At the optB88-vdW level, ScNbSe2Te2 [Pmn21] shows a formation energy of -0.91 eV per atom.
At the MACE-MPA-0 (machine-learned potential) level, a sheet of Hf4PtS8Se2 shows a formation energy of -1.24 eV per atom.
According to GGA-PBE, a 2D sheet of Na2ReI6 (sodium rhenium iodide) [#148] (1 ML) (remark: doubtful: it includes the strain energy of another functional's geometry) has a formation energy of -0.66 eV per atom.
At the PET-MAD-S 1.6 (machine-learned potential) level, GaAlN2 [Pmc21] shows a formation energy of -1.16 eV per atom.